Ir(CH3C(O)CHC(CH2)O) moiety bound to the (100) face of elemental iridium by optB88-vdW//rev-vdW-DF2 (remark: the same calculation in rev-vdW-DF2 missed its lab check) -> formation energy taking Ir(s), CH4(g), H2O(g) and H2(g) as the reference states 4.30 eV
CH2OH adsorbed on Ru(0001) with an F precoverage of 11.8 nm⁻², 1.02 nm² cell by RPBE//rev-vdW-DF2 (remark: the same calculation in rev-vdW-DF2 missed its lab check on clean surfaces; the layer rearranges into a higher form than its reference, and a lower one may exist) -> formation energy E_f with respect to gaseous CH4, H2O and H2 2.29 eV, change in E_ads with respect to the pristine surface (positive = less strongly bound) 0.58 eV